Cd2Ta2O7 [Fd-3m], +4.5% biaxial strain in the (110) plane, other dimensions held by GGA-PBEsol → average distance from each atom to its closest neighbor 2.082 Å, minimum first-shell distance around O 1.961 Å, longest center-to-vertex distance in the O coordination polyhedron 2.354 Å
cesium hexafluoroarsenate [R3̄, no. 148], in the RbAsF₆ lattice by r2SCAN meta-GGA → average distance from each atom to its closest neighbor 1.897 Å, average of the 12 shortest interatomic distances from the Cs site 3.047 Å